DFT results

r2SCAN with semicore states predicts that a Zn atom (bonded to 4 O at 1.96 to 2.00 Å) in melt-quenched amorphous InGaZnO4 (quench rate 3 K/ps) (pristine, quenched model 1) (remark: such values missed their lab check; a learned potential made the glass) has a nuclear quadrupole coupling constant C_Q of ⁶⁷Zn of -17.1 MHz.